DFT results

At the GGA-PBE level, CoAl (P213) shows a mean density of states in a window of roughly ±0.2 eV centred on E_F of 0.805 states/eV per atom.